Calculated properties

TiN(001)/HfO₂(010)/TiN(001) heterostructure with HfO₂ in the monoclinic phase, added Si atom (bonded to 1 O at 1.68 Å and 3 N at 1.78 to 1.88 Å; 0.5 Å outside the electrode's outer plane) at Si on Ti's site (0.5 Å outside the electrode's outer plane) in a stack
functional: LAK ΔSCF on r²SCAN geometries
remark: atoms' shifts narrowly missed their lab check; one small model of the interface; the stack has a lower, rebuilt form; the oxide's binding energies are probably too high
Fermi-level-referenced Si 2p binding energy (calibrated with one measured line): 102.06 eV